Calculated properties

When gaseous ZrCl4(thf) (name: tetrachloro(tetrahydrofuran)zirconium) is calculated with ωB97M-V//ωB97X-D3(BJ) (remark: not checked against measurements), the IE_v is 10.84 eV, the adiabatic ionisation energy is 9.65 eV, the VEA is 0.76 eV, the EA_ad is 1.26 eV and the VDE (anion) is 1.62 eV.
When a Zn atom (bonded to 3 O and 1 H; to 4 O without the defect; 1.76 Å from the defect) at interstitial H (charge -1; as H on metal; nearest metals Zn at 1.6 Å, Zn at 1.8 Å, In at 2.2 Å, Zn at 2.6 Å and Zn at 3.4 Å) in amorphous In-Zn-O with In:Zn = 1:3 is calculated with LAK on r²SCAN geometries (remark: such values missed their lab check; a learned potential made the glass; usually not the lowest form at this charge; includes a lasting rearrangement of the glass), the zinc-67 quadrupolar coupling C_Q is 25.2 MHz.
When perovskite CaTiO3 with 1 Mg and 2 Ta both substituting for Ti per 8 formula units (most favorable arrangement found, cell and ions relaxed, space group P1, referred to pseudo-cubic axes a ≤ b ≤ c) is calculated with LDA (remark: the same calculation in r2SCAN+rVV10 missed its lab check; the cell is polar, so this may be a frozen ferroelectric's response), the soft-mode frequency ωs in the a direction is 60 cm^-1, the soft-mode wavenumber along b is 60 cm^-1, the soft-mode wavenumber along c is 137 cm^-1, the soft-mode fraction of the ionic dielectric tensor component ε_ion,aa is 0.26, the fractional soft-mode contribution to ε_ion along b is 0.42 and the relative contribution of the soft mode to the lattice dielectric constant along c is 0.14.
We ran r²SCAN + T-matrix on the F interstitial (F_i) in zinc-blende BP (space group F-43m) (charge state +1) (remark: not checked against measurements; rough, as an atom is too loosely held to be harmonic; its structure depends on the supercell's size) and found that its ν_res for phonon scattering is 0.95 THz.